compound & symmetry & case & functional & remark & result \\
\hline
reaction TaCp(CO)4* → Ta(cyclo[CCHCHCHCH])(CO)4* + H* on Si-terminated TaSi2(10-12) & - & - & rev-vdW-DF2 & this method puts whole depositions too far uphill; the surface itself rearranges & reaction energy relative to isolated adsorbed species, without coadsorbate interactions -0.55 eV \\
V_O in TaN(001)/a-Al2O3/TaN(001) with 4.8 additional O/nm² & - & 3-fold Al-coordinated site in a-Al2O3, 4.1 Å from the electrode's outermost plane at interface 1, 8.0×10¹³ cm⁻² & hybrid DFT (HSE06) & one site in one model; includes a wider rearrangement of the stack; not checked against measurements & formation energy at the Fermi energy of the electrode, using the O2 molecule as the chemical potential reference 6.65 eV; energy to transfer this site's O into an inner interstitial site of the electrode (negative if energetically favourable) 6.17 eV; energy change on moving this site's O atom to the closer interface (negative if energetically favorable) 4.28 eV \\
a-InGaZnO4 & - & O atom (bonded to 3 In; to 3 In and 1 Zn without the defect; 2.25 Å from the defect) at an O vacancy (charge +2; the missing O was bonded to 2 In, 1 Ga and 1 Zn; nearest metals Ga at 2.1 Å, In at 2.4 Å, Zn at 2.6 Å, In at 2.8 Å and Zn at 3.2 Å) & DFT (r2SCAN) & such values missed their lab check; a learned potential made the glass; includes a lasting rearrangement of the glass & ¹⁷O C_Q 3.93 MHz; asymmetry parameter η of the electric field gradient tensor 0.54 \\
dried amorphous SiO2, with strained, exposed Si and 1.4 free OH per nm² & - & C atom (in C6H16HfN2; bonded to 3 H and N; C-N 1.47 Å) of reacted Hf(NEtMe)4 (split into C6H16HfN2 (on O and Si) and 2 × C3H8N (on Si)), coverage 0.69 per nm² & HSE06 ΔSCF on r²SCAN+rVV10 geometries & its lab check passed, but had no case like this; one small patch, and a learned potential made the glass; the surface is metastable, as it has a lower form; other products may be lower & C 1s BE (vs. E_vac of the adsorbate-free surface, one-point calibration to experiment) 290.67 eV \\
(0001) face of ruthenium with 25% of its hcp hollows filled by oxygen in a 2×2 superstructure & - & surface O atom (bonded to 3 Ru, and to Si of the adsorbate; 0.4 Å above the adsorbate-free surface's top heavy atom) beside reacted SiMe3Cl (split into C3H9Si (on O) and Cl (on Ru)), areal coverage of 0.99 per square nanometer & PBEsol ΔSCF on r²SCAN+rVV10 geometries & its lab check passed, but had no case like this; other products may be lower & binding energy E_b of the oxygen 1s level with respect to the Fermi energy after calibration to one experimental line 530.87 eV \\
amorphous Si3N4 film surface with NH2 and NH site densities of 4.3 and 4.3 nm⁻², respectively & - & reaction Ru(tmm)(CO)3 → Ru(tmm)(CO)2* + CO (Ru(tmm)(CO)3 = tricarbonyl(trimethylenemethane)ruthenium) at a full inhibitor layer of acetylacetone (enol) (bound by Hacac + NH2* → C5H7O2* + NH3; 3.4 per nm²), surface cell area 1.16 nm², p = 10 Pa & transition-state theory on HSE06-D3(BJ)//r²SCAN+rVV10 & not checked against measurements; from a constrained structure, not a true saddle; its edge-sharing tetrahedra may be unusually reactive; one patch of a glass that a learned potential made; the final products' energy is unknown; the slab has a lower form; with estimated vibrations & log10 of the net rate per site in s⁻¹ at 150 °C, for this reaction in the absence of competing ones -72.9; log10 of the net rate per site in s⁻¹ at 250 °C, for this reaction in the absence of competing ones -59.0; log10 of the net rate per site in s⁻¹ at 350 °C, for this reaction in the absence of competing ones -49.5 \\
zinc-blende GeSi & F-43m & C on Ge's site, ordered model, neutral & HSE06 (partly with r²SCAN force constants) + T-matrix and Boltzmann transport & the same calculation in r2SCAN missed its lab check; the real, disordered material conducts heat much less well & lattice thermal conductivity at room temperature for a defect concentration of 1 × 10¹⁷ cm⁻³ 133 W/(m K); lattice thermal conductivity (LTC) with 1 × 10^18 defects/cm^3 at room temperature 131 W/(m K); lattice thermal conductivity at room temperature for a defect concentration of 1 × 10¹⁹ cm⁻³ 120 W/(m K); lattice thermal conductivity at room temperature for a defect concentration of 1 × 10²⁰ cm⁻³ 76.6 W/(m K); lattice part of the thermal conductivity at room temperature with 1 × 10²¹ defects per cm³ 30.1 W/(m K) \\
Y–O bond cleavage in YF2(H2O)-OY(OH)2(H2O) (a cluster model of Y2O3) by HF together with H3O⁺ in aqueous solution & - & microsolvated by 3 additional H2O, c(preassociated etchant) = 1 mol/L, entering ligand first adds to the metal center & PBE0-D3(BJ)/SMD//B3LYP-D4 & this method missed its lab check; the change with temperature is unreliable; the metal has fewer neighbors than in many solids, so may react far more easily than its film; the metal may hold too few waters; ωB97M-V's barriers on metals are below measured ones; forms with a further bridge, which can be much lower, were left out & log10 of the per-bond transition state theory rate in s⁻¹ at 80 °C with 1 M preformed etchant complex 7.9 \\
C dangling-bond center (C occupying an outermost-layer Si site, three back bonds to C) near the interface in model 4 of SiO2 on the (0001) and (000-1) faces of 4H-SiC & - & 0.9 Å into the 4H-SiC from interface 1, the Si face, (0001), of 4H-SiC against SiO2, total charge 0, reaction: C• + H2O → C-OH + H & r²SCAN + harmonic transition-state theory & one path at one site in one model; only H's modes are counted; no tunnelling; not checked against measurements & KIE (k_H/k_D) of the forward reaction at 125 °C 8.2; KIE (k_H/k_D) of the forward reaction at 400 °C 3.4; factor by which the reverse reaction is faster with hydrogen than with deuterium at 125 °C 1.3; factor by which the reverse reaction is faster with hydrogen than with deuterium at 400 °C 1.4 \\
α-Al2O3 & R-3c & vacancy of Al, charge 0, spin 3/2, about C3 symmetry, nucleus: Al with 6 O at 1.76 to 2.08 Å, 1.94 Å from the atom with the most spin, mean of 3 alike & DD-PBE0 on HSE06 geometries & the ground state is unsure & ²⁷Al quadrupolar coupling constant -5.98 MHz; local spin population from Voronoi analysis -0.007 electrons \\
amorphous In-Ga oxide (In:Ga = 2:1) & - & Ga atom (neighbours O at 1.82, 1.83, 1.86 and 1.90 Å; nearest metal Ga at 3.12 Å), defect-free, quenched sample 1 & LAK ΔSCF on r²SCAN geometries & not checked against measurements; a learned potential made the glass & Ga 2p core-level binding energy shift relative to the Ga average in the defect-free film 0.23 eV \\
polar orthorhombic (Pca21) Hf0.5Zr0.5O2 & - & clamped to the polar phase's (001) plane at -1% biaxial strain, in its own lowest orientation, one quasi-random Hf16Zr16O64 cell & HSE06 on r²SCAN+rVV10 geometries & not checked against measurements & calculated bandgap energy 5.74 eV \\
gaseous Fe(CO)3(SMe2)⁺ & - & doublet, cation of: tricarbonyl(dimethyl sulfide)iron & B2GP-PLYP-D3(BJ)//ωB97X-D3(BJ) & a ground state's spin is unsure & ΔE_el(doublet → quartet) 0.28 eV \\
the gas-phase dissociative electron attachment e⁻ + SF2 → SF⁻ + F & - & - & ωB97M-V//ωB97X-D3(BJ) & not checked against measurements & thermochemical reaction threshold ΔE(0 K) 1.65 eV \\
the aqueous reaction H2O + Si(OH)(AsH2)(SiH3)2 → Si(OH)2(AsH2)(SiH3) + SiH4 & - & undissociated molecules at 1 mol/L in pure water, no explicit solvent & PBE0-D3(BJ)/SMD//B3LYP-D4 & checked against only a few measurements & free energy of reaction ΔG_r (T = 25 °C) -82.8 kJ/mol \\
diamond cubic Si & Fd-3m & B on Si's site next to In on Si's site, charge -1, spin 1/2, about C3v symmetry, nucleus: Si with 4 Si at 2.36 to 2.39 Å, 3.54 Å from the atom with the most spin, mean of 3 alike & hybrid DFT (HSE06) & the isotropic part lacks core polarization & isotropic part of the ²⁹Si hyperfine tensor -31.9 MHz; ²⁹Si anisotropic HFCC A_aniso (A∥ = A_iso + 2A_aniso) -6.89 MHz \\